Calculated properties

## fluorinated α-Al2O3(0001), with 10.2 F per nm², reaction Al* + 3 F* + en(g) → Al vacancy + AlF3(en)(g) (en = ethylenediamine) at a top Al atom (originally bonded to 3 F and 3 O), in a rebuilt form of the surface, 1.37 nm² cell
r2SCAN+rVV10 results
remark: not checked against measurements; the surface has many rebuilt forms, and lower ones may exist
overall energy of reaction per atom etched: 2.61 eV

## HfO₂ (polar orthorhombic Pca2₁) doped with Lu on 6.25% of the cation sublattice and charge-balanced by vacancies on 1.56% of O sites, (111) film at -2% biaxial strain, one quasi-random Hf30Lu2O63 cell, uniform polarization reversal through the tetragonal structure
r2SCAN+rVV10 results
remark: this method missed its lab check; real films switch at far lower fields
homogeneous-switching coercive field from the path's steepest slope, forward: 13.3 MV/cm
intrinsic coercive field for backward switching, from the steepest slope of the energy path: 11.8 MV/cm

## InGaZnO₄ (space group No. 10), W_{In}, Ga and Zn ordered in rows, charge +2, spin 1/2, on the In site with 6 O at a mean 2.19 Å, about Ci symmetry, nucleus: O with 1 W at 2.01 Å, 1 Zn at 2.06 Å and 2 In at 2.22 to 2.24 Å, 2.01 Å from the atom with the most spin, mean of 2 alike
PBEsol on HSE06 geometries results
remark: sensitive to the k-mesh
isotropic hyperfine parameter a for ¹⁷O: -10.2 MHz
A_dip(¹⁷O) (A∥ = A_iso + 2A_dip): -3.87 MHz
¹⁷O CQ: -0.59 MHz
N↑ − N↓ in the atom's Voronoi cell: 0.039 electrons

## tetragonal Fe-doped PbTiO₃ with the Fe_Ti–V_O pair sitting at its 180° (110) domain wall, with a and b clamped to SrTiO3, charge +1, defect at (0.5, 0.5, 0.5) and (0.5, 0.5, 0) of the non-polar parent's cell, one defect per 91 Å² of wall
r2SCAN+rVV10 results
remark: not checked against measurements; the wall slides freely from some places; uncorrected for its images' field, which can attract the wall
highest overall energy barrier for domain-wall motion past the defect in the easier direction: 0.522 eV
overall migration barrier of the domain wall past the defect in the harder direction: 0.839 eV

## a-SiO₂ functionalized with OH at 4.1 groups/nm², surface O atom (bonded to Si, and to Hf of the adsorbate; 0.7 Å below the adsorbate-free surface's top heavy atom) beside reacted Hf(OiPr)4 (split into C9H21HfO3 (on O) and C3H7O (on Si)), coverage 0.34 per nm²
HSE06 ΔSCF on r2SCAN+rVV10 geometries results
remark: its lab check passed, but had no case like this; one small patch, and a learned potential made the glass; the surface is metastable, as it has a lower form; other products may be lower
binding energy Eb of the oxygen 1s level with respect to the vacuum level of the surface without adsorbates (calibrated to one measured line): 536.11 eV
ΔBE(O 1s) vs. the substrate peak: -2.06 eV

## SiCl3 adsorbed on Ni-terminated δ-Ni2Si(100) (axes b < a < c) precovered with 15.3 Si per nm², 1.05 nm² cell
rev-vdW-DF2 results
remark: this method missed its lab check on clean surfaces
reaction energy to form it from the gases HCl, SiH₄ and H₂: -3.23 eV
ΔE_ads relative to the clean surface (positive = weaker adsorption): 0.73 eV

## a-Al₃O₃N, one Ne atom, at one cell's lowest site, centred 2.51 Å from the nearest atom of the undisturbed glass, closest contact Ne to O 2.61 Å
PBE0-D3(BJ) on r2SCAN+rVV10 geometries results
remark: not checked against measurements; a learned potential made the glass
E_sol (vs. free gas, < 0 if bound): 0.25 eV

## gaseous AlCl(OiPr), name: chloro(isopropoxo)aluminium
G0W0@ωB97X-D3(BJ)//ωB97X-D3(BJ) results
remark: not checked against measurements
negative of the energy of occupied level 7 relative to vacuum, counted from the highest, degenerate levels grouped: 14.3 eV
negative of the energy of occupied level 8 relative to vacuum, counted from the highest, degenerate levels grouped: 14.5 eV
negative of the energy of occupied level 9 relative to vacuum, counted from the highest, degenerate levels grouped: 15.0 eV
negative of the energy of occupied level 10 relative to vacuum, counted from the highest, degenerate levels grouped: 16.0 eV
negative of the energy of occupied level 11 relative to vacuum, counted from the highest, degenerate levels grouped: 16.5 eV
negative of the energy of occupied level 12 relative to vacuum, counted from the highest, degenerate levels grouped: 19.8 eV